[GGA-PBEsol] Ge2Pb4SeTe5 in P3m1: ρ = 7.814 g/cc, average nearest-neighbor distance ⟨dNN⟩ = 3.039 Å, lattice parameter along the a axis = 4.371 Å, unit cell dimension c = 21.72 Å, mean bond length between the Ge site and its 6 nearest neighbours = 2.965 Å
[HSE] lithium gallium oxide (LiGaO2) in R-3m: ρ = 4.194 g/cc, average nearest-neighbor distance ⟨dNN⟩ = 1.818 Å, lattice parameter along the a axis = 2.990 Å, unit cell dimension c = 16.68 Å, mean bond length between the Li site and its 2 nearest neighbours = 1.755 Å [experiment: LiGaO2 (orthorhombic, class 2mm, Pna21): density 4.19 g/cm³]